Computed values

compound  symmetry  case  functional  remark  result
orthorhombic HfO2  Pca21, #29  substitutional Ta impurity at the Hf site, most favourable atomic arrangement for each defect charge  DFT-r2SCAN  the supercell may bias an open shell's anisotropy; not checked against measurements  dE_f/dε for biaxial strain in the (001) plane, tension positive, q = 0 36 meV/%; formation energy change per unit tensile strain under [100] uniaxial stress, defect charge 0 8 meV/%
low-density amorphous InGaZnO4 (5.24 g/cm³)  -  Zn atom (bonded to 4 O at 1.94 to 2.14 Å), undefected host, quenched structure no. 8  r2SCAN with semicore states  such values missed their lab check; a learned potential made the glass  ⁶⁷Zn NMR quadrupolar coupling parameter C_Q 30.7 MHz
MgCp2 adsorbed on Si(100)-(2×1), with one OH and one H on each dimer, and every OH on the same side of the row  -  molecular adsorption, coverage 0.85 nm⁻²  ωB97M-V//r2SCAN+rVV10  not checked against measurements  ΔE_ads (negative means binding) -0.74 eV
one W atom on free-standing monolayer 1H-MoSe2 with a vacancy of one Mo and three of its Se neighbours (cut from the upper face)  -  -  rev-vdW-DF2 on r2SCAN+rVV10 geometries  not checked against measurements; assumes that the spin changes freely; leaving the opening costs more  through-layer migration barrier for an atom landing on the upper face, relative to its landing site 2.25 eV; energy barrier for penetration through the sheet from below, measured from the landing site 2.53 eV
the reaction BHCl2* → BHCl* + Cl* on Mo(321)  -  -  rev-vdW-DF2  -  r(Cl···B) of the scissile bond in the transition structure 2.40 angstrom; absolute value of the transition-state imaginary frequency, frozen slab 162 cm⁻¹; net adsorbate charge at the transition state from Bader analysis -1.09 e; zero-point energy contribution to the forward activation barrier -0.02 eV
pristine freestanding hexagonal SiO2 bilayer with one HCl molecule on it  -  in its well within the opening  r2SCAN+rVV10  -  pore dilation (average lateral displacement of the closest sheet atoms away from the guest species) 0.03 angstrom; maximum atomic displacement Δr_max within the membrane 0.10 angstrom; total magnetization 0.00 Bohr magnetons
amorphous multicomponent oxide with In, Ga and Zn cations in a mole ratio of 1:1:2  -  O atom (bonded to 2 In and 2 Zn; 3.68 Å from the defect) at an O vacancy holding two H (charge +2; as one H on metal and a hydroxyl; the missing O was bonded to 3 In and 1 Zn; nearest metals Zn at 1.9 Å, In at 2.0 Å, In at 2.3 Å, In at 2.9 Å and Zn at 3.7 Å)  HSE06 on r2SCAN geometries  such values missed their lab check; a learned potential made the glass  ¹⁷O NMR quadrupolar coupling parameter C_Q -2.56 MHz
dissociation of adsorbed CH2CHCH into adsorbed CH2CHC and an adsorbed H atom on Si-terminated PtSi(011) (axes b < a < c)  -  -  optB88-vdW//rev-vdW-DF2  not checked against measurements  reaction energy at infinite separation of the adsorbed species 1.13 eV
conversion of adsorbed Al(C2H5)2 and adsorbed Ta(CH3)3Cl2 into adsorbed Al(C2H5)2Cl and adsorbed Ta(CH3)3Cl on Al-terminated Al3Ta(110)  -  -  harmonic transition-state theory on RPBE//rev-vdW-DF2  -  log₁₀(k_−1/s⁻¹), reverse step, per site with θ = 1 for each reacting adsorbate, T = 300 °C 0.2
AlFI2(ads) → AlFI(ads) + I(ads) on NiAl(110) with mixed Al/Ni termination  -  -  rev-vdW-DF2  -  r(Al···I) of the scissile bond in the transition structure 4.00 angstrom; absolute value of the transition-state imaginary frequency, frozen slab 20 cm⁻¹; net adsorbate charge at the transition state from Bader analysis -0.32 e; zero-point energy contribution to the forward activation barrier 0.00 eV
conversion of the ring species cyclo[CH2CH2CH2CH2CH2CH2]* to cyclo[CH2CH2CH2CH2CH2CH]* with release of H* onto Ru(10-11)  -  -  RPBE//rev-vdW-DF2  -  transition-state energy relative to the gas-phase reactant 1.07 eV
a-Al2O3 with an OH site density of 7.2 sites/nm²  -  reaction O-[C4H12NSi]* + MoO2Br2 → O-MoOBr2(O[C4H12NSi])* at a full inhibitor layer of bis(dimethylamino)dimethylsilane (bound by SiMe2(NMe2)2 + H* → SiC4H12N* + C2H7N; 1.8 per nm²), less one molecule per cell,, surface cell area 1.11 nm², p = 10 Pa  transition-state theory on HSE06-D3(BJ)//r2SCAN+rVV10  not checked against measurements; an unconfirmed saddle; one patch of a glass that a learned potential made; other bonds change too; the product can fall back, so it assumes a further step that takes 1 s; the slab has a lower form; with estimated vibrations  log10 of the net rate per site in s⁻¹ at 250 °C, for this reaction in the absence of competing ones -5.0; log10 of the net rate per site in s⁻¹ at 400 °C, for this reaction in the absence of competing ones -5.4; log10 of the net rate per site in s⁻¹ at 550 °C, for this reaction in the absence of competing ones -7.0